Computed values

[LAK] α-aluminium oxide in R-3c, No. 167, biaxially strained by -1.2% in the (0001) plane (remark: doubtful): mh* (harmonic average over directions) = 1.380 mₑ
[DFT (r2SCAN)] Ga1 Lu5 N8 Y2 in P4/mmm, No. 123: mh* (harmonic average over directions) = 0.306 mₑ, Voigt–Reuss–Hill shear modulus = 136.7 GPa, VRH Young's modulus = 327.5 GPa, elastic stiffness c11 = 354.7 GPa, elastic stiffness c12 = 85.20 GPa
[BLYP+D3(BJ)] 15R-SiC in R3m: mh* (harmonic average over directions) = 0.641 mₑ; vs observed: SiC (6H, P63mc): hole mass 1 m_e (single overall value)
[DFT (r2SCAN)] Al2 La1 O12 Y5 in Cm, No. 8, +2.25% [001]/[010] shear strain (remark: doubtful): mh* (harmonic average over directions) = 1.986 mₑ
[DFT (r2SCAN)] BST50 (BaSrTi2O6) in Fm-3m, No. 225: mh* (harmonic average over directions) = 1.170 mₑ
[DFT-PBE] Mo2 S4 Se2 W1 in P3m1, No. 156, +2.25% uniaxial deformation along [1-100], cell otherwise fixed: mh* (harmonic average over directions) = 0.870 mₑ
[DFT (LDA)] Mo4 S5 Te3 in Cm, No. 8: mh* (harmonic average over directions) = 1.080 mₑ
[r²SCAN+D3(BJ)] coccinite (mercury(II) iodide): mh* (harmonic average over directions) = 0.507 mₑ, Voigt–Reuss–Hill shear modulus = 5.40 GPa, VRH Young's modulus = 14.32 GPa, elastic stiffness c11 = 31.19 GPa, elastic stiffness c12 = 4.50 GPa; vs observed: shear modulus 5.85 GPa (tetragonal, 293 K, Hill average from single-crystal constants, ultrasonic pulse); HgI2 (phase not stated): hole mass 1.03 m_e (single crystal, in the basal plane, 1.2 K, cyclotron resonance)
[DFT-PBEsol] germanium phosphide (GeP), 2D form, in-plane strain: +1%, biaxial: mh* (harmonic average over directions) = 0.897 mₑ, strain energy per atom = 1.877 meV atom⁻¹, average in-plane stress (tensile positive) = 0.949 N/m
[AM05] Mg3 O8 Sn2 Zn1 in R-3m, No. 166 (remark: doubtful): mh* (harmonic average over directions) = 1.494 mₑ
[DFT (r2SCAN)] Mg2 O6 Si1 Sn1 in R3, No. 146 (remark: doubtful): mh* (harmonic average over directions) = 2.101 mₑ
[PBE+D3] H1 La1 O2 in P21/m, No. 11, biaxially strained by -4.5% in the (001) plane, cell otherwise fixed: mh* (harmonic average over directions) = 3.025 mₑ